Calculated properties

[r2SCAN] Rb2TiSi3O9 in P63/m, at 600 K: κ_lat = 1.8 W/m-K, lattice thermal conductivity κl in the absence of isotopic disorder = 1.8 W/m-K, κph with boundary scattering for 100 nm grains = 1.7 W/m-K, phonon thermal diffusivity = 0.68 mm²/s, CV/V = 2.65 MJ/(m³ K), anharmonic phonon linewidth as a percentage of phonon frequency (weighted by heat capacity) = 5.2
[r2SCAN] Sr6CdSn(BO3)6 in R-3, at 600 K: κ_lat = 1.2 W/m-K, lattice thermal conductivity κl in the absence of isotopic disorder = 1.2 W/m-K, κph with boundary scattering for 100 nm grains = 1.1 W/m-K, phonon thermal diffusivity = 0.41 mm²/s, CV/V = 2.88 MJ/(m³ K), anharmonic phonon linewidth as a percentage of phonon frequency (weighted by heat capacity) = 6.8
[r2SCAN] CaGa2O4 (calcium gallate) in Pna2_1, at T = 600 K: lattice thermal conductivity (κl) along [100] = 1.3 W/m-K, lattice thermal conductivity along the b axis = 1.3 W/m-K, LTC along the c-axis = 1.6 W/m-K
[r2SCAN] Sc2YN3 in Immm, at T = 600 K: lattice thermal conductivity (κl) along [100] = 6.0 W/m-K, lattice thermal conductivity along the b axis = 5.2 W/m-K, LTC along the c-axis = 4.6 W/m-K
[r²SCAN+rVV10] LaYS3 (lanthanum yttrium sulfide) in Pnma, at T = 600 K: κ_lat = 0.75 W/m-K, lattice thermal conductivity κl in the absence of isotopic disorder = 0.75 W/m-K, κph with boundary scattering for 100 nm grains = 0.70 W/m-K, phonon thermal diffusivity = 0.46 mm²/s, CV/V = 1.62 MJ/(m³ K), anharmonic phonon linewidth as a percentage of phonon frequency (weighted by heat capacity) = 7.4
[r2SCAN] Cu2MgP2O8 in P1, at T = 600 K: lattice thermal conductivity (κl) along [100] = 3.5 W/m-K, lattice thermal conductivity along the b axis = 2.5 W/m-K, LTC along the c-axis = 3.0 W/m-K
[r2SCAN] CrCu4Se4 in I-42m, at T = 300 K (remark: metallic, and in good metals electrons carry most of the heat; the lattice part leaves out scattering by electrons, so may be too high): lattice thermal conductivity (κl) along [100] = 2.9 W/m-K, lattice thermal conductivity along the b axis = 2.9 W/m-K, LTC along the c-axis = 2.6 W/m-K
[r2SCAN] CrSiAsO in Pmc2_1, at T = 300 K: κ_lat = 2.4 W/m-K, lattice thermal conductivity κl in the absence of isotopic disorder = 2.4 W/m-K, κph with boundary scattering for 100 nm grains = 1.8 W/m-K, phonon thermal diffusivity = 1.1 mm²/s, CV/V = 2.14 MJ/(m³ K), anharmonic phonon linewidth as a percentage of phonon frequency (weighted by heat capacity) = 2.4
[r²SCAN+rVV10] Hg2GeSiAs4 in I-4, at 600 K: κ_lat = 0.49 W/m-K, lattice thermal conductivity κl in the absence of isotopic disorder = 0.49 W/m-K, κph with boundary scattering for 100 nm grains = 0.43 W/m-K, phonon thermal diffusivity = 0.29 mm²/s, CV/V = 1.67 MJ/(m³ K), anharmonic phonon linewidth as a percentage of phonon frequency (weighted by heat capacity) = 7.0
[r2SCAN] RuAlSr4O8 in Cmmm, at T = 300 K: κ_lat = 7.0 W/m-K, lattice thermal conductivity κl in the absence of isotopic disorder = 7.0 W/m-K, κph with boundary scattering for 100 nm grains = 4.7 W/m-K, phonon thermal diffusivity = 2.8 mm²/s, CV/V = 2.53 MJ/(m³ K), anharmonic phonon linewidth as a percentage of phonon frequency (weighted by heat capacity) = 2.0
[r2SCAN] CaLa2S4 (calcium lanthanum sulfide) in I-42d, at T = 600 K: κ_lat = 0.95 W/m-K, lattice thermal conductivity κl in the absence of isotopic disorder = 0.96 W/m-K, κph with boundary scattering for 100 nm grains = 0.85 W/m-K, phonon thermal diffusivity = 0.55 mm²/s, CV/V = 1.73 MJ/(m³ K), anharmonic phonon linewidth as a percentage of phonon frequency (weighted by heat capacity) = 5.8
[r²SCAN+rVV10] AuRbTe in Pmma, at T = 300 K: lattice thermal conductivity (κl) along [100] = 1.0 W/m-K, lattice thermal conductivity along the b axis = 0.38 W/m-K, LTC along the c-axis = 0.51 W/m-K
[r2SCAN] Sr5Co2N4 in P4/ncc, at 300 K: lattice thermal conductivity (κl) along [100] = 2.1 W/m-K, lattice thermal conductivity along the b axis = 2.1 W/m-K, LTC along the c-axis = 2.6 W/m-K
[r²SCAN+rVV10] Al2InAs3 in Cc, at T = 300 K: κ_lat = 21 W/m-K, lattice thermal conductivity κl in the absence of isotopic disorder = 21 W/m-K, κph with boundary scattering for 100 nm grains = 6.7 W/m-K, phonon thermal diffusivity = 13 mm²/s, CV/V = 1.54 MJ/(m³ K), anharmonic phonon linewidth as a percentage of phonon frequency (weighted by heat capacity) = 0.37
[r2SCAN] orthorhombic MnSb2S4, at T = 300 K: κ_lat = 1.4 W/m-K, lattice thermal conductivity κl in the absence of isotopic disorder = 1.4 W/m-K, κph with boundary scattering for 100 nm grains = 1.1 W/m-K, phonon thermal diffusivity = 0.83 mm²/s, CV/V = 1.67 MJ/(m³ K), anharmonic phonon linewidth as a percentage of phonon frequency (weighted by heat capacity) = 4.8
[r2SCAN] MgAl2O4 in Cmcm, at 300 K: lattice thermal conductivity (κl) along [100] = 19 W/m-K, lattice thermal conductivity along the b axis = 14 W/m-K, LTC along the c-axis = 12 W/m-K; vs experimental value: MgAl2O4 (Fd-3m): thermal conductivity = 15 W/(m K) (ceramic); MgAl2O4 (spinel, Fd-3m): thermal conductivity = 0.15 W/(cm K) (single crystal, 298 K)